Simulation summary

tetragonal MgRuP (No. 129) was studied in r2SCAN, where its ΔHf equals -0.64 eV/atom.
Within r2SCAN, tetragonal MoMn₂Pd₉ (No. 123) is found to have a ΔHf of -0.26 eV/atom.
Within r2SCAN+rVV10, triclinic Ba₂Te₂S₅ (No. 2) is found to have a ΔHf of -1.10 eV/atom.
tetragonal La₂MgCoAl (No. 123) was studied in r2SCAN, where its ΔHf equals -0.14 eV/atom.
Within r2SCAN+rVV10, rhombohedral K₄CeTb₃S₈ (No. 166) is found to have a ΔHf of -2.18 eV/atom.
Within r2SCAN, tetragonal RbAuH₃ (No. 139) is found to have a ΔHf of -0.24 eV/atom.
Within r2SCAN+rVV10, monoclinic C₆H₈N₄O₄ (No. 9) is found to have a ΔHf of -0.24 eV/atom.
trigonal Fr₃IBr₂ (No. 164) was studied in r2SCAN+rVV10, where its ΔHf equals -1.85 eV/atom.